Calculated properties

According to r2SCAN+SOC, Mo₂CuAl₉ (space group #149) has a DOS within ~0.4 eV of EF of 0.450 states/eV per atom.
According to evGW@r2SCAN, wurtzite CdSe (space group #186) (uniaxial strain ∥ [11̄00]: +2%) has a calculated Eg (direct) of 1.596 eV. In the lab, unstrained CdSe (hexagonal, P63mc) shows a band gap of 1.7 eV.
According to r2SCAN+D3(BJ), 1T-NbTe2 (space group P-3m1) (+1.5% uniaxial strain along [11-20]) has a DOS within ~0.2 eV of EF of 0.638 states/eV per atom, a mean magnitude of the group velocity on the Fermi surface of 4.471 10⁵ m/s, a strain energy Es of 1.714 meV per atom and a uniaxial stress σ (positive in tension) of 1.397 GPa.
At the r²SCAN level, BiCuSeO (space group #129) (at a pressure of 3 GPa) shows a volume per atom of 16.8 Å³ per atom.